Simulation summary

r²SCAN+rVV10 gives a (101) slab of CdGaMg (Pnma) a work function φ of 3.75 eV.

GGA-PBEsol predicts that the (105) surface of Ac3P2S (Immm) has a work function φ of 2.61 eV.

r²SCAN+rVV10 gives the (211) surface of Ag (Fm-3m) a work function φ of 4.27 eV. In the lab, Ag (Fm-3m) shows a work function of 4.7 eV (mean of literature values).

r²SCAN gives the (101) surface of Nb3W2B6 (Cmmm) a work function φ of 4.40 eV.

r²SCAN+rVV10 predicts that a (101) slab of La2SnTe (I41/amd) has a work function φ of 3.36 eV.

r²SCAN predicts that a (151) slab of GeHoSi (Cmcm) has a work function φ of 3.52 eV.

r²SCAN gives the (211) surface of Ta4GeB (P4/nbm) a work function φ of 4.46 eV.

r²SCAN predicts that the (100) surface of Y16CuZn7S32 (P-43m) has a work function φ of 5.87 eV.

r²SCAN predicts that the (10-10) surface of Fe6Ga2B (P-62m) has a work function φ of 4.58 eV.

r²SCAN predicts that the (110) surface of CsCl-type GdCd (Pm-3m) has a work function φ of 3.49 eV.

r²SCAN predicts that a (001) slab of Al4InNi5 (P4/mmm) (spin polarization neglected) has a work function φ of 3.96 eV.

r²SCAN gives a (011) slab of C54 Ge2Ti a work function φ of 4.31 eV.

r²SCAN predicts that a (112) slab of Fe5Ga2Si (I4/mmm) has a work function φ of 4.29 eV.

r²SCAN gives the (10-1) surface of Sc2WC2 (C2/c) a work function φ of 3.52 eV.

r²SCAN gives a (112) slab of CeRhRu (Imma) a work function φ of 3.48 eV.

r²SCAN predicts that the (112) surface of Ti2Cu3 (P4/nmm) has a work function φ of 3.87 eV.

r²SCAN gives a (10-10) slab of Nb8Rh (R-3) a work function φ of 4.38 eV.

r²SCAN predicts that the (310) surface of Hf5TaGe4 (P4/m) has a work function φ of 4.00 eV.

r²SCAN predicts that a (110) slab of Bi2Ca3O (Pbam) has a work function φ of 2.64 eV.

r²SCAN predicts that the (001) surface of Sc2Fe (I4/mmm) (no spin) has a work function φ of 3.24 eV.

r²SCAN gives the (321) surface of A15 V3Pd (Pm-3n) a work function φ of 3.92 eV.

r²SCAN predicts that the (11-23) surface of La2Pt3Si (R-3m) has a work function φ of 2.92 eV.

r²SCAN predicts that the (01-12) surface of PdRhO2 (R-3m) has a work function φ of 4.74 eV.

r²SCAN predicts that a (110) slab of SnTa2 (I4/mmm) has a work function φ of 4.43 eV.

r²SCAN predicts that a (001) slab of B3W4 (C2/m) has a work function φ of 4.66 eV.

r²SCAN gives a (112) slab of CFe2NdSi (Cmcm) a work function φ of 3.70 eV.

r²SCAN gives a (10-10) slab of Mg3Pt2Sc3 (P-62m) a work function φ of 3.23 eV.

r²SCAN predicts that a (11-20) slab of Hf3Sb3Ti2 (P63/mcm) has a work function φ of 4.29 eV.

r²SCAN gives a (131) slab of BNiTa (Cmcm) (spin polarization neglected) a work function φ of 4.08 eV.

r²SCAN gives a (201) slab of Cr2Si6V (C222) a work function φ of 4.44 eV.

r²SCAN gives a (101) slab of Ir2SiTb2 (C2/c) a work function φ of 3.61 eV.

r²SCAN gives a (101) slab of InIrMg (Pmmm) a work function φ of 4.24 eV.